DFT-r2SCAN gives SrIn2Bi (No. 123) a formation energy of -0.48 eV atom⁻¹.
DFT-r2SCAN gives Mg3InN3 (P-31m) a formation energy of -0.43 eV atom⁻¹.